Calculated properties

r2SCAN+rVV10 predicts that the etch step (*Ge)2(*SiF)SiF + F(g) → (*Ge)(*SiF)SiF2 + *Ge• (F• breaking the Si-Ge back bond, from the Si side; Ge in place of two of the site's Si neighbours) on silicon (100)-(2×1) with a single fluorine on each dimer atom (1.18 nm² cell) (remark: not checked against measurements; its electronic state is in doubt) has a reaction energy (from the separated reactants to the product) of -3.91 eV.
optB88-vdW//rev-vdW-DF2 gives the reaction Hf(CpH)(NH2)* → Hf(CpH)* + NH2* on Hf/N-terminated HfN(100) (remark: this method puts whole depositions too far uphill) a reaction energy (each species adsorbed separately) of 1.04 eV.
optB88-vdW//rev-vdW-DF2 predicts that the reaction SiHF* → SiF* + H* on Pt(111) (remark: not checked against measurements) has a reaction energy (each species adsorbed separately) of -0.75 eV.
r2SCAN+rVV10 predicts that the etch step XeF2(g) → F (on 2 Ni) + XeF (on 2 Ni) (XeF2 breaking its Xe-F bond) on bare Ni(100) surface (0.96 nm² cell) (remark: not checked against measurements) has a reaction energy (from the separated reactants to the product) of -3.08 eV.
r2SCAN+rVV10//rev-vdW-DF2 gives the reaction H2* → 2 H* on Al-terminated RuAl(100) precovered with 5.6 Cl per nm² (1.07 nm² cell) (remark: not checked against measurements; the search may have missed a lower arrangement of the layer) a reaction energy (each species adsorbed separately) of -0.72 eV.
RPBE//rev-vdW-DF2 predicts that loss of one H atom from adsorbed CH$_{3}$CH(CH$_{3}$)NC(CH$_{3}$)NC(CH$_{3}$)CH$_{3}$ to the surface, forming CH$_{3}$CH(CH$_{2}$)NC(CH$_{3}$)NC(CH$_{3}$)CH$_{3}$* and H*, on Al-terminated NiAl(100) (remark: not checked against measurements) has a reaction energy (each species adsorbed separately) of -0.34 eV.
rev-vdW-DF2//r2SCAN+rVV10 gives the etch step *GaBr + HBr(g) → *GaBr-Br + H (on 1 Sb), where Br is shared with Ga (HBr splitting its H-Br bond; once the site has reacted with 1 HBr) on bare GaSb(110) (1.58 nm² cell) (remark: not checked against measurements) a reaction energy (from the separated reactants to the product) of -0.42 eV.
optB88-vdW//rev-vdW-DF2 predicts that the decomposition of chemisorbed or physisorbed CH$_{2}$CH$_{2}$NH$_{2}$ to surface-bound CHCH$_{2}$NH$_{2}$ and H on Co/Si-terminated CoSi$_{2}$(110) (remark: not checked against measurements) has a reaction energy (each species adsorbed separately) of 0.22 eV.
r2SCAN+rVV10//rev-vdW-DF2 gives the N$_{2}$H$_{4}$* → 2 NH$_{2}$* reaction on the (111) facet of Rh carrying 1.9 EtCp ligands per nm² (1.57 nm² cell) (remark: not checked against measurements; the slab's lower magnetic state isn't used) a reaction energy (each species adsorbed separately) of -1.46 eV.
rev-vdW-DF2//r2SCAN+rVV10 gives the reaction Si2H6(g) → SiH3* + SiH3* (dissociative adsorption; SiH3 goes to the Al adatom and SiH3 to the Al rest atom) at an adatom and the nearest rest atom (bare Al and bare Al) on clean 2×2-reconstructed AlN(0001) with aluminum adatoms (1.00 nm² cell) (remark: not checked against measurements; one fragment hasn't reached its own site; other bonds change too; the product isn't quite the equation's) a reaction energy (from the separated reactants to the product) of -1.72 eV.
RPBE//rev-vdW-DF2 predicts that the reaction SiF* → F* + Si* on Si-terminated HfSi(210) (axes b < c < a) (remark: not checked against measurements) has a reaction energy (each species adsorbed separately) of -0.75 eV.
r2SCAN+rVV10 gives the reaction Ge-Se + H2 → Ge-H + H-Se of one molecule with one Ge-Se bond in glassy GeSe (at one 2.48 Å bond picked for a low transition state, with the attacked Ge bonded to 2 Se and 2 Ge, and the leaving Se to 2 Ge at an angle of 86° to the bond) (remark: this method missed its lab check on reaction energies; a learned potential made the glass; other bonds change too) a reaction energy (from the free gas and the empty glass, negative if favourable) of 0.38 eV.
RPBE//rev-vdW-DF2 gives the reaction SiH3CH3* → SiH2CH3* + H* on Ru/Si-terminated CsCl-type RuSi(110) precovered with 8.2 CH3 per nm² (0.97 nm² cell) (remark: not checked against measurements; the surface itself rearranges; the layer rearranges into a higher form than its reference, and a lower one may exist) a reaction energy (each species adsorbed separately) of -0.06 eV.
PBE0-D3(BJ) on r2SCAN+rVV10 geometries predicts that the reaction Ge-Se + H2S → Ge-SH + H-Se of one molecule with one Ge-Se bond in glassy GeSe$_{2}$ (at one 2.4 Å bond picked for a low transition state, with the attacked Ge bonded to 4 Se, and the leaving Se to 2 Ge at an angle of 81° to the bond) (remark: the same calculation in r2SCAN+rVV10 missed its lab check on reaction energies; a learned potential made the glass) has a reaction energy (from the free gas and the empty glass, negative if favourable) of -0.05 eV.
optB88-vdW//rev-vdW-DF2 gives the reaction Ir(C2H4)2(Cp)* → Ir(cyclo[CCHCHCHCH])(C2H4)2* + H* on Ir(211) (remark: this method puts whole depositions too far uphill; an adsorbate's ring lies on the surface, and has nearly left its metal) a reaction energy (each species adsorbed separately) of -0.63 eV.
optB88-vdW//rev-vdW-DF2 gives the reaction SiH2Cl2* → SiHCl2* + H* on Ni-terminated δ-Ni2Si(100) (axes b < a < c) precovered with 13.4 Si per nm² (1.05 nm² cell) (remark: not checked against measurements; the surface itself rearranges) a reaction energy (each species adsorbed separately) of -1.23 eV.
RPBE//rev-vdW-DF2 gives the reaction MoF6* + Si* → MoF5* + SiF* on Mo(111) (remark: this method puts whole depositions too far uphill) a reaction energy (each species adsorbed separately) of -1.22 eV.
HSE06-D3(BJ)//r2SCAN+rVV10 with a CCSD(T) cluster correction gives the etch step H(g) → H (on the site's neighbour Si), with none of the surface's bonds parted (the first reaction of H• near the Si-Si back bond of (*Si)2SiH2; once the site has reacted with 1 H2) on Si0.5Ge0.5(100)-(2×1), with one H on each dimer atom (near the site: one Si that starts bonded to Si at 2.35, Si at 2.36, Si at 2.39 and Ge at 2.41 Å, 1.22 nm² cell) (remark: not checked against measurements; one random arrangement of the alloy) a reaction energy (from the separated reactants to the product) of -0.55 eV.
optB88-vdW//rev-vdW-DF2 gives the reaction Si2H6* → SiH3SiH2* + H* on Si-terminated Mo3Si(110) precovered with 3.0 CO per nm² (1.35 nm² cell) (remark: not checked against measurements; an adsorbate has partly split) a reaction energy (each species adsorbed separately) of -0.27 eV.
r2SCAN+rVV10//rev-vdW-DF2 gives the reaction SiH3Cl* → SiH2Cl* + H* on Si-terminated IrSi(011) (axes b < a < c) precovered with 8.9 Cl per nm² (1.57 nm² cell) (remark: not checked against measurements; the layer rearranges into a higher form than its reference, and a lower one may exist) a reaction energy (each species adsorbed separately) of -1.36 eV.
rev-vdW-DF2//r2SCAN+rVV10 gives the reaction Ga(CH3)3(g) → Ga(CH3)2* + CH3* (dissociative adsorption) at the two atoms of one dimer (bare Ge and bare Ge) on Cl-terminated Ge(001)-(2×1) except at the reaction site (2.56 nm² cell) (remark: not checked against measurements) a reaction energy (from the separated reactants to the product) of -2.15 eV.
optB88-vdW//rev-vdW-DF2 gives the reaction Ti(N(CH3)2)2Cl2* + Si* → Ti(N(CH3)2)2Cl* + SiCl* on Si/Ti-terminated Ti5Si3(0001) (remark: this method puts whole depositions too far uphill; the program warned about an electronic state) a reaction energy (each species adsorbed separately) of 0.17 eV.
rev-vdW-DF2 on r2SCAN+rVV10 geometries gives the reaction Hf-O + H2S → Hf-SH + H-O of one molecule with one Hf-O bond in amorphous HfO2 (at one 2.48 Å bond picked as typical, with the attacked Hf bonded to 7 O, and the leaving O to 3 Hf at angles of 96° and 138° to the bond) (remark: the same calculation in r2SCAN+rVV10 missed its lab check on reaction energies; a learned potential made the glass; other bonds change too; the search is unsure in glasses with a metal; the molecule falls apart with no barrier; the attacked bond doesn't fully break; includes a lasting rearrangement of the glass) a reaction energy (from the free gas and the empty glass, negative if favourable) of 2.27 eV.
r2SCAN+rVV10//rev-vdW-DF2 gives the reaction AlCpCl2* → AlCl2* + (Cp)* on Al-terminated Ni2Al3(10-11) (remark: this method puts whole depositions too far uphill) a reaction energy (each species adsorbed separately) of -0.15 eV.
r2SCAN+rVV10//rev-vdW-DF2 gives MoBr$_{2}$* → MoBr* + Br* on O-precovered, Si-terminated tetragonal MoSi$_{2}$(112) (12.1 O/nm²) (1.24 nm² cell) (remark: this method puts whole depositions too far uphill; the surface itself rearranges; a bond is so stretched that an adsorbate may be little more than its pieces; the layer rearranges into a higher form than its reference, and a lower one may exist; the layer has a lower arrangement that the search missed; may include a further rebuilding of the surface) a reaction energy (each species adsorbed separately) of -0.74 eV.
optB88-vdW//rev-vdW-DF2 gives the reaction SiFI* → SiI* + F* on Si/Ti-terminated C54-TiSi2(131) (axes a < b < c) (remark: not checked against measurements) a reaction energy (each species adsorbed separately) of -0.64 eV.
r2SCAN+rVV10//rev-vdW-DF2 predicts that the reaction Cu(hfac)(cod)* + O* → Cu(cyclo[CH2CH2CHCHCH2CHCHCH])(hfac)* + OH* on Cu(111) (cod: 1,5-cyclooctadiene, hfac: hexafluoroacetylacetonate) (remark: this method puts whole depositions too far uphill) has a reaction energy (each species adsorbed separately) of -0.37 eV.
r2SCAN+rVV10//rev-vdW-DF2 gives the NH$_{3}$* → NH$_{2}$* + H* step on an Ru(0001) slab with 3.1 Me-amd per nm² already adsorbed (1.59 nm² cell, Me-amd: N,N'-dimethylacetamidinate) (remark: not checked against measurements) a reaction energy (each species adsorbed separately) of -0.49 eV.
RPBE//r2SCAN+rVV10 gives the etch step NF3(g) → 3 F (each on 1 Mo) + N (on 5 Mo) (NF3 breaking its N-F bond) on adsorbate-free β-Mo$_{2}$N(001) (1.44 nm² cell) (remark: not checked against measurements; its electronic state is in doubt; r2SCAN+rVV10's magnetism here may be an artefact; the surface is metastable, as it has a lower form) a reaction energy (from the separated reactants to the product) of -9.73 eV.
r2SCAN+rVV10 gives the reaction N-TaCl4* + H → N-TaCl3* + HCl (ligand's removal by a hydrogen atom; following N-H* + TaCl5 → N-TaCl4* + HCl; the grafted Ta is bonded to one N of the surface) on θ-TaN(0001), with a full layer of NH in the places of the next N (0.89 nm² cell) (remark: not checked against measurements; a structure isn't fully relaxed; its electronic state is in doubt; other bonds change too) a reaction energy (from the separated reactants to the adsorbed products, before desorption) of -3.09 eV and a desorption energy of the gaseous product of 0.57 eV.
rev-vdW-DF2 predicts that C$_{2}$H$_{2}$* → CHC* + H* on Al/Cu-terminated θ-CuAl$_{2}$(101) (remark: not checked against measurements) has a reaction energy (each species adsorbed separately) of 0.69 eV.
r2SCAN+rVV10 predicts that the reaction O-H* + (O)2InMe* → (O)3In* + CH4 (later ligand exchange; following O-H* + InMe3 → O-InMe2* + CH4 and then O-H* + O-InMe2* → (O)2InMe* + CH4; the grafted In is bonded to two O and one OH of the surface) on (0001) surface of α-Al$_{2}$O$_{3}$, hydroxylated with 15.3 bridging OH per nm² (1.37 nm² cell) (remark: not checked against measurements) has a reaction energy (to the separated products) of 1.39 eV, a reaction energy (to the adsorbed products, before desorption) of 1.09 eV and a desorption energy of the gaseous product of 0.30 eV.